r2SCAN meta-GGA run on cubic Ti8N7 (Fm-3m) finished: Allen-Dynes logarithmic average frequency ωln calculated with the r2SCAN functional = 34.8 meV, defect-free London length λL with the r2SCAN functional = 64 nm, clean-limit coherence length (r2SCAN) = 12 nm, r2SCAN superconducting gap anisotropy on the Fermi surface = 42 %, electron–phonon coupling constant times mean square phonon energy in r2SCAN = 1619 meV²
r2SCAN meta-GGA run on rhombohedral Hf7Te2S (R-3m) finished: Allen-Dynes logarithmic average frequency ωln calculated with the r2SCAN functional = 6.6 meV, defect-free London length λL with the r2SCAN functional = 102 nm, clean-limit coherence length (r2SCAN) = 114 nm, r2SCAN superconducting gap anisotropy on the Fermi surface = 152 %, λ⟨ω²⟩ = 52 meV²
r2SCAN meta-GGA run on tetragonal In3PdRh2Ge4 (I4/mmm) finished: Allen-Dynes logarithmic average frequency ωln calculated with the r2SCAN functional = 13.9 meV, electron–phonon coupling constant times mean square phonon energy in r2SCAN = 84 meV²
r2SCAN meta-GGA run on rhombohedral Sc3Y2Se5 (R-3m) finished: Allen-Dynes logarithmic average frequency ωln calculated with the r2SCAN functional = 10.4 meV, defect-free London length λL with the r2SCAN functional = 52 nm, clean-limit coherence length (r2SCAN) = 46 nm, r2SCAN superconducting gap anisotropy on the Fermi surface = 57 %, electron–phonon coupling constant times mean square phonon energy in r2SCAN = 182 meV²
r2SCAN meta-GGA run on cubic Tc2Sc (Fd-3m) finished: Allen-Dynes logarithmic average frequency ωln calculated with the r2SCAN functional = 14.1 meV, defect-free London length λL with the r2SCAN functional = 51 nm, ξ0 (clean limit) = 20 nm, r2SCAN superconducting gap anisotropy on the Fermi surface = 49 %, electron–phonon coupling constant times mean square phonon energy in r2SCAN = 340 meV²
r2SCAN meta-GGA run on Nb6InSi (F4132) finished: Allen-Dynes logarithmic average frequency ωln calculated with the r2SCAN functional = 16.2 meV, defect-free London length λL with the r2SCAN functional = 119 nm, clean-limit coherence length (r2SCAN) = 4 nm, r2SCAN superconducting gap anisotropy on the Fermi surface = 22 %, electron–phonon coupling constant times mean square phonon energy in r2SCAN = 504 meV²
r2SCAN meta-GGA run on Ta3B8 (Fmmm) finished: Allen-Dynes logarithmic average frequency ωln calculated with the r2SCAN functional = 37.2 meV, electron–phonon coupling constant times mean square phonon energy in r2SCAN = 935 meV²
r2SCAN meta-GGA run on Ti2InN (P63/mmc) finished: Allen-Dynes logarithmic average frequency ωln calculated with the r2SCAN functional = 27.7 meV, defect-free London length λL with the r2SCAN functional = 70 nm, clean-limit coherence length (r2SCAN) = 309 nm, r2SCAN superconducting gap anisotropy on the Fermi surface = 118 %, electron–phonon coupling constant times mean square phonon energy in r2SCAN = 542 meV²
r2SCAN meta-GGA run on tetragonal Al6ZrY (P4/mmm) finished: Allen-Dynes logarithmic average frequency ωln calculated with the r2SCAN functional = 24.2 meV, electron–phonon coupling constant times mean square phonon energy in r2SCAN = 226 meV²
r2SCAN meta-GGA run on YB2C2 (P4/mbm) finished: Allen-Dynes logarithmic average frequency ωln calculated with the r2SCAN functional = 39.0 meV, defect-free London length λL with the r2SCAN functional = 46 nm, clean-limit coherence length (r2SCAN) = 269 nm, r2SCAN superconducting gap anisotropy on the Fermi surface = 32 %, electron–phonon coupling constant times mean square phonon energy in r2SCAN = 1462 meV²
r2SCAN meta-GGA run on rhombohedral In6AgSe7 (R-3) finished: Allen-Dynes logarithmic average frequency ωln calculated with the r2SCAN functional = 10.1 meV, defect-free London length λL with the r2SCAN functional = 59 nm, clean-limit coherence length (r2SCAN) = 140 nm, r2SCAN superconducting gap anisotropy on the Fermi surface = 21 %, electron–phonon coupling constant times mean square phonon energy in r2SCAN = 98 meV²
r2SCAN meta-GGA run on tetragonal Ni3H2Se (I4/mmm) finished: Allen-Dynes logarithmic average frequency ωln calculated with the r2SCAN functional = 22.8 meV, defect-free London length λL with the r2SCAN functional = 67 nm, clean-limit coherence length (r2SCAN) = 584 nm, electron–phonon coupling constant times mean square phonon energy in r2SCAN = 828 meV²
r2SCAN meta-GGA run on tetragonal NbZr3Sc4N8 (I4/mmm) finished: Allen-Dynes logarithmic average frequency ωln calculated with the r2SCAN functional = 35.5 meV, defect-free London length λL with the r2SCAN functional = 44 nm, clean-limit coherence length (r2SCAN) = 211 nm, r2SCAN superconducting gap anisotropy on the Fermi surface = 64 %, electron–phonon coupling constant times mean square phonon energy in r2SCAN = 1016 meV²
r2SCAN meta-GGA run on Ti2VMoC4 (P63/mmc) finished: Allen-Dynes logarithmic average frequency ωln calculated with the r2SCAN functional = 35.8 meV, defect-free London length λL with the r2SCAN functional = 97 nm, clean-limit coherence length (r2SCAN) = 381 nm, electron–phonon coupling constant times mean square phonon energy in r2SCAN = 904 meV²
r2SCAN meta-GGA run on Zr3Sn (Pm-3m) finished: Allen-Dynes logarithmic average frequency ωln calculated with the r2SCAN functional = 9.6 meV, defect-free London length λL with the r2SCAN functional = 69 nm, clean-limit coherence length (r2SCAN) = 35 nm, r2SCAN superconducting gap anisotropy on the Fermi surface = 64 %, electron–phonon coupling constant times mean square phonon energy in r2SCAN = 161 meV²
r2SCAN meta-GGA run on cubic PbPtZr6 (Pm-3) finished: Allen-Dynes logarithmic average frequency ωln calculated with the r2SCAN functional = 13.5 meV, defect-free London length λL with the r2SCAN functional = 83 nm, ξ0 (clean limit) = 36 nm, r2SCAN superconducting gap anisotropy on the Fermi surface = 28 %, electron–phonon coupling constant times mean square phonon energy in r2SCAN = 195 meV²
r2SCAN meta-GGA run on rhombohedral TaTi2MgLiC2O3 (R3m) finished: Allen-Dynes logarithmic average frequency ωln calculated with the r2SCAN functional = 32.2 meV, defect-free London length λL with the r2SCAN functional = 62 nm, clean-limit coherence length (r2SCAN) = 895 nm, electron–phonon coupling constant times mean square phonon energy in r2SCAN = 808 meV²
r2SCAN meta-GGA run on NdB2C (R-3m) finished: Allen-Dynes logarithmic average frequency ωln calculated with the r2SCAN functional = 38.5 meV, defect-free London length λL with the r2SCAN functional = 64 nm, clean-limit coherence length (r2SCAN) = 72 nm, r2SCAN superconducting gap anisotropy on the Fermi surface = 22 %, electron–phonon coupling constant times mean square phonon energy in r2SCAN = 2099 meV²
r2SCAN meta-GGA run on Ba4PtTe (R-3m) finished: Allen-Dynes logarithmic average frequency ωln calculated with the r2SCAN functional = 7.0 meV, λ⟨ω²⟩ = 11 meV²
r2SCAN meta-GGA run on hexagonal Nb6BaS8 (P-6) finished: Allen-Dynes logarithmic average frequency ωln calculated with the r2SCAN functional = 16.9 meV, electron–phonon coupling constant times mean square phonon energy in r2SCAN = 106 meV²
r2SCAN meta-GGA run on cubic PbZr6Te (Pm-3) finished: Allen-Dynes logarithmic average frequency ωln calculated with the r2SCAN functional = 10.9 meV, defect-free London length λL with the r2SCAN functional = 82 nm, clean-limit coherence length (r2SCAN) = 10 nm, r2SCAN superconducting gap anisotropy on the Fermi surface = 31 %, electron–phonon coupling constant times mean square phonon energy in r2SCAN = 255 meV²
r2SCAN meta-GGA run on tetragonal TcMo4GeB2 (I4/mcm) finished: Allen-Dynes logarithmic average frequency ωln calculated with the r2SCAN functional = 15.6 meV, London magnetic penetration depth of the defect-free crystal = 68 nm, clean-limit coherence length (r2SCAN) = 12 nm, r2SCAN superconducting gap anisotropy on the Fermi surface = 25 %, electron–phonon coupling constant times mean square phonon energy in r2SCAN = 638 meV²
r2SCAN meta-GGA run on TbScSe2 (R-3m) finished: Allen-Dynes logarithmic average frequency ωln calculated with the r2SCAN functional = 10.6 meV, London magnetic penetration depth of the defect-free crystal = 54 nm, clean-limit coherence length (r2SCAN) = 76 nm, r2SCAN superconducting gap anisotropy on the Fermi surface = 53 %, electron–phonon coupling constant times mean square phonon energy in r2SCAN = 150 meV²
r2SCAN meta-GGA run on orthorhombic MoZrGe (Cmce) finished: Allen-Dynes logarithmic average frequency ωln calculated with the r2SCAN functional = 14.3 meV, London magnetic penetration depth of the defect-free crystal = 72 nm, clean-limit coherence length (r2SCAN) = 53 nm, r2SCAN superconducting gap anisotropy on the Fermi surface = 78 %, electron–phonon coupling constant times mean square phonon energy in r2SCAN = 248 meV²